Q: What does GGA-PBEsol give for TiPbO<sub>2</sub>Se [P4/mmm]?
A: The energy of formation is -1.62 eV per atom.

Task: estimate the TPSS result for SbAlPAs [P3m1].
Answer: energy of formation -0.11 eV per atom

Q: What does rSCAN give for ordered TiS<sub>0.5</sub>Se<sub>1.5</sub> [P3m1] (remark: doubtful: it includes the strain energy of another functional's geometry)?
A: The energy of formation is -1.19 eV per atom.

Q: What does GGA-PBEsol give for ordered CuTe<sub>0.5</sub>Se<sub>0.5</sub> [P3m1]?
A: The energy of formation is -0.04 eV per atom.

Task: estimate the PET-MAD-S 1.6 (machine-learned potential) result for In<sub>3</sub>PAsSb [Imm2].
Answer: energy of formation -0.30 eV per atom

Task: estimate the GGA-PBEsol result for SnPbBi<sub>2</sub>O<sub>6</sub> [R-3].
Answer: energy of formation -1.34 eV per atom

Q: What does GGA-PBEsol give for Mo2Ir [Fm-3m]?
A: The energy of formation is 0.61 eV per atom.

Task: estimate the PBE+D3(BJ) result for Sn5S9Se [P3m1].
Answer: energy of formation -0.51 eV per atom

Task: estimate the LDA result for CoMnN [Pnma] (remark: doubtful: it includes the strain energy of another functional's geometry).
Answer: energy of formation -0.25 eV per atom

Task: estimate the r²SCAN result for MoZrN<sub>2</sub> [P-6m2] (remark: doubtful: it includes the strain energy of another functional's geometry).
Answer: energy of formation -1.07 eV per atom

Q: What does vdW-DF-cx give for NiPtFe<sub>2</sub> [R-3m] (remark: doubtful: it includes the strain energy of another functional's geometry)?
A: The energy of formation is 0.02 eV per atom.

Task: estimate the GGA-PBEsol result for Ge2As2STe4 [Cm] (remark: doubtful: it includes the strain energy of another functional's geometry).
Answer: energy of formation -0.01 eV per atom

Q: What does GGA-PBE give for Ge9C [Cm]?
A: The energy of formation is 0.23 eV per atom.

Q: What does PBE+D3(BJ) give for Hf<sub>2</sub>TiS<sub>4</sub>Se<sub>2</sub> [P-3m1]?
A: The energy of formation is -1.46 eV per atom.

Task: estimate the GGA-PBEsol result for Sn<sub>2</sub>AgCd<sub>2</sub> [I4<sub>1</sub>/amd].
Answer: energy of formation 0.05 eV per atom

Task: estimate the PET-OMat-S+D3(BJ) (machine-learned potential) result for BiAg<sub>2</sub>AsS<sub>4</sub> [C2/m].
Answer: energy of formation -0.23 eV per atom